Au2O(SeO3)2 (#32), at 300 K by r2SCAN+rVV10 => size of cubic forces relative to harmonic forces in per cent for classical thermal motion 14, four-phonon percentage of the total scattering rate of heat-carrying phonons 12, percentage of lattice thermal conductivity from wave-like tunnelling 7
AlB2-type TiB2 (P6/mmm) by r2SCAN => combined compliance S11 + S12 (0 K) 1.47 1/TPa, elastic compliance S13 at 0 K -0.31 1/TPa, elastic compliance S33 at 0 K 2.33 1/TPa
Rb4La3YS8 (#166) by r2SCAN+rVV10 (remark: without LO-TO splitting) => highest Γ-point phonon frequency 264 1/cm
RbDyS2 (#166) by r2SCAN+rVV10 => r.m.s. amplitude of thermal vibration of Rb along the c-axis at T = 298 K 0.107 angstrom, rms displacement of Rb perpendicular to c at 298 K 0.127 angstrom, r.m.s. amplitude of thermal vibration of Dy along the c-axis at T = 298 K 0.092 angstrom, rms displacement of Dy perpendicular to c at 298 K 0.081 angstrom, r.m.s. amplitude of thermal vibration of S along the c-axis at T = 298 K 0.092 angstrom, rms displacement of S perpendicular to c at 298 K 0.090 angstrom